Computed values

Crystal; Case; Method; Remark; Result
clean Ag(111); ordered monolayer of the alcohol C10H5F17O (R-OH → RO* + ½ H2, R = 1H,1H,2H,2H-perfluorodecyl); rev-vdW-DF2; this kind of calculation missed its lab check; energetically most favorable coverage on a per-molecule basis (out of 2.32, 2.78 and 3.47) 2.78 molecules/nm²
bare RuAl(110); ordered monolayer of C6H6O (R-OH → RO* + ½ H2, R = phenyl); rev-vdW-DF2; "this kind of calculation missed its lab check; r2SCAN+rVV10's magnetism here may be an artefact; at one density or more, a ring has leant over, and binds through its carbons"; energetically most favourable coverage on a per-molecule basis, of 3.19 and 3.99 3.19 molecules/nm²
bare ZrN(100); ordered monolayer of the thiol C6H6S (R-SH → RS* + ½ H2, R = phenyl); r²SCAN+rVV10 on rev-vdW-DF2 geometries; this kind of calculation missed its lab check; energetically most favorable coverage on a per-molecule basis (out of 3.18, 3.82 and 4.77) 3.18 molecules/nm²
clean Pt(111); ordered monolayer of the phosphonic acid C11H25O4P (R-PO(OH)2 → RPO3H* + ½ H2, R = 11-hydroxyundecyl); BEEF-vdW on rev-vdW-DF2 geometries; "this kind of calculation missed its lab check; at one density or more, includes a rearrangement of the surface"; energetically most favorable coverage on a per-molecule basis (out of 3.75, 4.28 and 5) 4.28 molecules/nm²
clean Ni(111); ordered monolayer of the sulfonic acid C4H10O3S (R-SO3H → RSO3* + ½ H2, R = butyl); BEEF-vdW on rev-vdW-DF2 geometries; this kind of calculation missed its lab check; energetically most favorable coverage on a per-molecule basis (out of 3.21, 3.85 and 4.81) 3.21 molecules/nm²
bare rutile SnO2(110); ordered monolayer of the alcohol C8H18O (R-OH → RO* + H*, R = octyl, H* on a surface anion); r²SCAN+rVV10 on rev-vdW-DF2 geometries; "this kind of calculation missed its lab check; sensitive to the slab's thickness; at one density or more, protons moved, so the layer isn't quite the equation's product"; energetically most favorable coverage on a per-molecule basis (out of 2.33, 3.11 and 4.66) 2.33 molecules/nm²
bare α-Al2O3(0001); ordered monolayer of the phosphonic acid C11H26NO3P (R-PO(OH)2 → RPO3H* + H*, R = 11-aminoundecyl, H* on a surface anion); rev-vdW-DF2; "this kind of calculation missed its lab check; at one density or more, protons moved, so the layer isn't quite the equation's product; at one density or more, includes a rearrangement of the surface"; energetically most favorable coverage on a per-molecule basis (out of 2.56, 3.41 and 5.11) 2.56 molecules/nm²
bare Ti(0001); ordered monolayer of the carboxylic acid C11H5F17O2 (R-COOH → RCOO* + ½ H2, R = 1H,1H,2H,2H-perfluorodecyl); r²SCAN+rVV10 on rev-vdW-DF2 geometries; "this kind of calculation missed its lab check; r2SCAN+rVV10's magnetism here may be an artefact; at one density or more, a carboxylate has bent over, and binds through its carbon too; at one density or more, without spin, though the layer may be magnetic"; energetically most favorable coverage on a per-molecule basis (out of 2.25, 2.69 and 3.37) 2.25 molecules/nm²
bare monoclinic ZrO2(-111); ordered monolayer of the carboxylic acid C8H8O2 (R-COOH → RCOO* + H*, R = benzyl, H* on a surface anion); rev-vdW-DF2; this kind of calculation missed its lab check; energetically most favourable coverage on a per-molecule basis, of 2.25 and 4.51 2.25 molecules/nm²
unfunctionalized GaN(10-10); ordered monolayer of the phosphonic acid C8H19O3P (R-PO(OH)2 → RPO3H* + H*, R = octyl, H* on a surface anion); rev-vdW-DF2; "this kind of calculation missed its lab check; at one density or more, protons moved, so the layer isn't quite the equation's product"; energetically most favorable coverage on a per-molecule basis (out of 2.43, 3.04 and 4.06) 3.04 molecules/nm²
clean Al(111); ordered monolayer of the thiol C11H22S (R-SH → RS* + ½ H2, R = undec-10-enyl); BEEF-vdW on rev-vdW-DF2 geometries; this kind of calculation missed its lab check; energetically most favorable coverage on a per-molecule basis (out of 3.63, 4.15 and 4.84) 3.63 molecules/nm²
bare Cu(100); ordered monolayer of the carboxylic acid C12H25NO2 (R-COOH → RCOO* + ½ H2, R = 11-aminoundecyl); optB88-vdW on rev-vdW-DF2 geometries; this kind of calculation missed its lab check; energetically most favorable coverage on a per-molecule basis (out of 3.94, 4.51 and 5.26) 5.26 molecules/nm²
unfunctionalized NiAl(110); ordered monolayer of the carboxylic acid C7H5F9O2 (R-COOH → RCOO* + ½ H2, R = 1H,1H,2H,2H-perfluorohexyl); BEEF-vdW on rev-vdW-DF2 geometries; this kind of calculation missed its lab check; energetically most favorable coverage on a per-molecule basis (out of 2.47, 2.89 and 3.46) 2.89 molecules/nm²
bare tetragonal SrTiO3(001), TiO2-ended; ordered monolayer of the alcohol C4H10O (R-OH → RO* + H*, R = butyl, H* on a surface anion); BEEF-vdW on rev-vdW-DF2 geometries; "this kind of calculation missed its lab check; at one density or more, protons moved, so the layer isn't quite the equation's product"; energetically most favourable coverage on a per-molecule basis, of 3.3 and 4.95 3.30 molecules/nm²
clean Ru(0001); ordered monolayer of the thiol C6HF5S (R-SH → RS* + ½ H2, R = pentafluorophenyl); rev-vdW-DF2; "this kind of calculation missed its lab check; at one density or more, a ring has leant over, and binds through its carbons"; energetically most favorable coverage on a per-molecule basis (out of 2.65, 3.17 and 3.97) 2.65 molecules/nm²